Calculated properties

Calculations on the band of the rock of CH3 bonded to Si (mixed with the antisymmetric Si-C stretch of CH3 bonded to Si; the 2nd highest in wavenumber of 3 such; 2 modes per cell) at the reacting site before the step O-SiMe3* + SiCl4 → O-SiCl3* + SiMe3Cl (earlier: SiMe3(NMe2) binds at O-H and loses NMe2 as HNMe2) on α-cristobalite SiO2(101) surface with 4.9 single silanol groups per nm² (1.6 nm² cell) with r²SCAN+rVV10 yield a share of the named motion in the band of 58 %.